DFT (LDA) run on TaIr7 [Fm-3m], neutral Ta-on-Ir antisite (next to 12 Ir), 32-atom cell, Ta-rich (remark: doubtful: it includes the strain energy of another functional's geometry) finished: E_f = -3.01 eV
DFT-r2SCAN run on ordered GaSe0.5S0.5, neutral sulfur-on-gallium antisite defect (SGa) (next to 1 Ga, 2 S and 1 Se) in a sheet, 32-atom cell, from the pure elements finished: E_f = 2.99 eV
PET-MAD-S 1.6 (machine-learned potential) run on Ge2C [P21, monoclinic], neutral carbon-site vacancy (VC) (site 2 of 2), 24-atom cell, Ge-rich finished: E_f = 2.32 eV
r2SCAN+D3(BJ) run on Al6As5Sb [R3, rhombohedral], neutral antimony-on-arsenic antisite defect (SbAs) (site 2 of 3), 48-atom cell, from the pure elements (remark: doubtful: it includes the strain energy of another functional's geometry) finished: E_f = 0.79 eV